Simulation summary

CH2C(C)NH2 on the Co/Si-terminated (110) surface of CoSi2 by rev-vdW-DF2 -> C–N bond length in the adsorbate 1.46 Å, N–H bond length in the adsorbate 1.03 Å